Computed values

Compound; System; Functional; Remark; Closest O(ads)–Rh(surf) contact [Å]; Intramolecular O–O bond length of the adsorbed species [Å]
O₃(ads) on O-precovered Rh(111) with an O areal density of 9.9 × 10^14 cm⁻²; slab cell with a surface area of 1.01 nm²; rev-vdW-DF2; "the layer rearranges into a higher form than its reference, and a lower one may exist; it may split as it lands; the search may have missed a lower arrangement of the layer"; 1.98; 1.41